Computed values

- MgZr3Ti2(110) surface (No. 123), thickness t = 8.5 Å: LDA (remark: doubtful: it includes the strain energy of another functional's geometry) surface energy 1.81 J/m2